hydroxylated monoclinic HfO2(001), with 7.6 bridging OH per nm², then modified (OH replaced by Br: 5.7 per nm²), recoil ejection of HfBr from the surface, outward-normal kick to the whole HfBr group incl. shared ligands, 4 Hf-O, 1 Hf-Br and 1 Br-Hf bonds to the surface, Hf 2.67 Å below the highest atom, 1.06 nm² cell, 0 K, one trajectory, 15.82 eV recoil, departing fragment = kicked atoms plus ligands that stayed on them, minus any that broke away; r2SCAN molecular dynamics (remark: may be off, as the trajectory didn't conserve energy well); rise of the departing fragment (at 16.3 fs) 0.55 Å; rise of the departing fragment (at 31.3 fs) 1.00 Å; rise of the departing fragment (at 50.8 fs) 1.52 Å; rise of the departing fragment (at 71.8 fs) 2.00 Å; rise of the departing fragment (at 98.8 fs) 2.52 Å; rise of the departing fragment (at 128.8 fs) 3.00 Å